{"formula": "aqueous [MnCl3(H2O)2]⁻", "case": "trigonal bipyramidal, sextet", "xc": "ωB97M-V/SMD//B3LYP-D4 with 12 explicit outer waters", "total intrinsic atomic orbital charge on the outer waters [e]": -0.15}
{"formula": "[Pb(C3H4N2)(H2O)3]²⁺(aq)", "case": "seesaw, singlet, ligand bound by 1 ring N, protonated at ring N; ligand, in any protonation state: imidazole", "xc": "ωB97M-V/SMD//B3LYP-D4 with 12 explicit outer waters", "total intrinsic atomic orbital charge on the outer waters [e]": 0.45}
{"formula": "[Fe(CN)2(H2O)4]⁺ dissolved in water", "case": "octahedral, sextet, ligand bound by 2 C; ligand, in any protonation state: cyanide", "xc": "ωB97M-V/SMD//B3LYP-D4 with 12 explicit outer waters", "total intrinsic atomic orbital charge on the outer waters [e]": 0.57}
{"formula": "[Zn(C2H8N2)(OH)(H2O)3]⁺ dissolved in water", "case": "octahedral, singlet, ligand bound by 2 amine N; ligand, in any protonation state: ethylenediamine", "xc": "ωB97M-V/SMD//B3LYP-D4 with 12 explicit outer waters", "total intrinsic atomic orbital charge on the outer waters [e]": 0.03}
{"formula": "[RuO(NH3)(H2O)4]²⁺(aq)", "case": "triplet state, octahedral geometry", "xc": "ωB97M-V/SMD//B3LYP-D4 with 12 explicit outer waters", "total intrinsic atomic orbital charge on the outer waters [e]": 0.64}
{"formula": "[CoF4(OH)(H2O)]²⁻ in aqueous solution", "case": "S = 0 state in an octahedral environment", "xc": "ωB97M-V/SMD//B3LYP-D4 with 12 explicit outer waters", "total intrinsic atomic orbital charge on the outer waters [e]": -0.55}
{"formula": "[Co(C5H8NO2)(H2O)4]⁺ dissolved in water", "case": "octahedral, quartet, ligand bound by 1 amine N and 1 carboxyl O; ligand, in any protonation state: L-prolinate", "xc": "ωB97M-V/SMD//B3LYP-D4 with 12 explicit outer waters", "total intrinsic atomic orbital charge on the outer waters [e]": 0.21}
{"formula": "aqueous [Pd(SO4)(H2O)3]", "case": "square planar, singlet, ligand bound by 1 sulfuryl O; ligand, in any protonation state: sulfate", "xc": "ωB97M-V/SMD//B3LYP-D4 with 12 explicit outer waters", "total intrinsic atomic orbital charge on the outer waters [e]": 0.21}
{"formula": "[SnCl3(OH)3]²⁻ in aqueous solution", "case": "S = 0 state in an octahedral environment", "xc": "ωB97M-V/SMD//B3LYP-D4 with 12 explicit outer waters", "total intrinsic atomic orbital charge on the outer waters [e]": -0.49}
{"formula": "[Ga(C4H5NO4)(H2O)3]⁺ dissolved in water", "case": "octahedral, singlet, ligand bound by 1 amine N and 2 carboxyl O; ligand, in any protonation state: iminodiacetate", "xc": "ωB97M-V/SMD//B3LYP-D4 with 12 explicit outer waters", "total intrinsic atomic orbital charge on the outer waters [e]": 0.46}
{"formula": "[Hf(C5H7O2)(OH)(H2O)4]²⁺(aq)", "case": "pentagonal bipyramidal, singlet, ligand bound by 2 carbonyl O; ligand, in any protonation state: acetylacetonate", "xc": "ωB97M-V/SMD//B3LYP-D4 with 12 explicit outer waters", "total intrinsic atomic orbital charge on the outer waters [e]": 0.66}
{"formula": "aqueous [Fe(C4H5NO4)(H2O)3]⁺", "case": "octahedral, sextet, ligand bound by 1 amine N and 2 carboxyl O; ligand, in any protonation state: iminodiacetate", "xc": "ωB97M-V/SMD//B3LYP-D4 with 12 explicit outer waters", "total intrinsic atomic orbital charge on the outer waters [e]": 0.40}
{"formula": "[In(C7H6N2)(OH)(H2O)4]²⁺(aq)", "case": "octahedral, singlet, ligand bound by 1 ring N, protonated at ring N; ligand, in any protonation state: benzimidazole", "xc": "ωB97M-V/SMD//B3LYP-D4 with 12 explicit outer waters", "total intrinsic atomic orbital charge on the outer waters [e]": 0.57}
{"formula": "[Bi(C4H4O6)(H2O)5]⁺ dissolved in water", "case": "pentagonal bipyramidal, singlet, ligand bound by 1 alcohol O and 1 carboxyl O, protonated at alcohol O and carboxyl O; ligand, in any protonation state: L-tartrate", "xc": "ωB97M-V/SMD//B3LYP-D4 with 12 explicit outer waters", "total intrinsic atomic orbital charge on the outer waters [e]": 0.28}
{"formula": "[FeF2(OH)(H2O)3]⁻ dissolved in water", "case": "octahedrally coordinated, four unpaired electrons, S = 2", "xc": "ωB97M-V/SMD//B3LYP-D4 with 12 explicit outer waters", "total intrinsic atomic orbital charge on the outer waters [e]": -0.33}
{"formula": "[PtCl3(OH)2(H2O)]⁻ dissolved in water", "case": "S = 0 state in an octahedral environment", "xc": "ωB97M-V/SMD//B3LYP-D4 with 12 explicit outer waters", "remark": "a species may have a lower form", "total intrinsic atomic orbital charge on the outer waters [e]": -0.14}
{"formula": "[SnF4]²⁻ in aqueous solution", "case": "see-saw coordination, S = 0 state", "xc": "ωB97M-V/SMD//B3LYP-D4 with 12 explicit outer waters", "total intrinsic atomic orbital charge on the outer waters [e]": -0.53}
{"formula": "[Cu(C3H4N2)(OH)] (solvent: water)", "case": "linear, singlet, ligand bound by 1 ring N, protonated at ring N; ligand, in any protonation state: imidazole", "xc": "ωB97M-V/SMD//B3LYP-D4 with 12 explicit outer waters", "total intrinsic atomic orbital charge on the outer waters [e]": -0.12}
{"formula": "[Si(C4H4O5)(OH)3]⁻ dissolved in water", "case": "trigonal bipyramidal, singlet, ligand bound by 1 alcohol O and 1 carboxyl O, protonated at carboxyl O; ligand, in any protonation state: L-malate", "xc": "ωB97M-V/SMD//B3LYP-D4 with 12 explicit outer waters", "total intrinsic atomic orbital charge on the outer waters [e]": -0.20}
{"formula": "aqueous [VOF4(H2O)]⁻", "case": "octahedral, singlet", "xc": "ωB97M-V/SMD//B3LYP-D4 with 12 explicit outer waters", "total intrinsic atomic orbital charge on the outer waters [e]": -0.10}
{"formula": "[NiCl2(H2O)4]⁺ dissolved in water", "case": "octahedral structure, 2S + 1 = 2", "xc": "ωB97M-V/SMD//B3LYP-D4 with 12 explicit outer waters", "total intrinsic atomic orbital charge on the outer waters [e]": 0.45}
{"formula": "[Pd(C2H3O2)(H2O)3]⁺ dissolved in water", "case": "square planar, singlet, ligand bound by 1 carboxyl O; ligand, in any protonation state: acetate", "xc": "ωB97M-V/SMD//B3LYP-D4 with 12 explicit outer waters", "total intrinsic atomic orbital charge on the outer waters [e]": 0.37}
{"formula": "[Co(NO3)(H2O)5]²⁺(aq)", "case": "octahedral, singlet, ligand bound by 1 O; ligand, in any protonation state: nitrate", "xc": "ωB97M-V/SMD//B3LYP-D4 with 12 explicit outer waters", "total intrinsic atomic orbital charge on the outer waters [e]": 0.82}
{"formula": "aqueous [Ru(NO2)(H2O)5]²⁺", "case": "octahedral, doublet, ligand bound by 1 N; ligand, in any protonation state: nitrite", "xc": "ωB97M-V/SMD//B3LYP-D4 with 12 explicit outer waters", "total intrinsic atomic orbital charge on the outer waters [e]": 0.76}
{"formula": "[Zn(C2H4N4)(H2O)5]²⁺(aq)", "case": "octahedral, singlet, ligand bound by 1 ring N, protonated at ring N; ligand, in any protonation state: 3-amino-1,2,4-triazole", "xc": "ωB97M-V/SMD//B3LYP-D4 with 12 explicit outer waters", "total intrinsic atomic orbital charge on the outer waters [e]": 0.61}
{"formula": "[Hf(C6H5O7)(OH)2(H2O)2]⁻ dissolved in water", "case": "capped octahedral, singlet, ligand bound by 1 alcohol O and 2 carboxyl O, protonated at carboxyl O; ligand, in any protonation state: citrate", "xc": "ωB97M-V/SMD//B3LYP-D4 with 12 explicit outer waters", "total intrinsic atomic orbital charge on the outer waters [e]": -0.23}
{"formula": "aqueous [Cd(C6H5O7)(H2O)5]⁻", "case": "capped trigonal prismatic, singlet, ligand bound by 1 alcohol OH and 1 carboxyl O, protonated at coordinated alcohol O; ligand, in any protonation state: citrate", "xc": "ωB97M-V/SMD//B3LYP-D4 with 12 explicit outer waters", "total intrinsic atomic orbital charge on the outer waters [e]": -0.18}
{"formula": "aqueous [Ni(C6H5O3)(H2O)4]⁺", "case": "octahedral, triplet, ligand bound by 1 carbonyl O and 1 phenolic O; ligand, in any protonation state: maltolate", "xc": "ωB97M-V/SMD//B3LYP-D4 with 12 explicit outer waters", "total intrinsic atomic orbital charge on the outer waters [e]": 0.17}
{"formula": "aqueous [CrCl2(H2O)4]⁺", "case": "octahedral, quartet", "xc": "ωB97M-V/SMD//B3LYP-D4 with 12 explicit outer waters", "total intrinsic atomic orbital charge on the outer waters [e]": 0.59}
{"formula": "aqueous [Cu(HSO4)(H2O)5]⁺", "case": "octahedral, doublet, ligand bound by 1 sulfuryl O, protonated at sulfuryl O; ligand, in any protonation state: sulfate", "xc": "ωB97M-V/SMD//B3LYP-D4 with 12 explicit outer waters", "total intrinsic atomic orbital charge on the outer waters [e]": 0.49}
{"formula": "[TiF5(H2O)]²⁻ in aqueous solution", "case": "octahedral structure, 2S + 1 = 2", "xc": "ωB97M-V/SMD//B3LYP-D4 with 12 explicit outer waters", "total intrinsic atomic orbital charge on the outer waters [e]": -0.40}
{"formula": "[Hf(C3H2O4)(OH)3(H2O)]⁻ dissolved in water", "case": "octahedral, singlet, ligand bound by 2 carboxyl O; ligand, in any protonation state: malonate", "xc": "ωB97M-V/SMD//B3LYP-D4 with 12 explicit outer waters", "total intrinsic atomic orbital charge on the outer waters [e]": -0.19}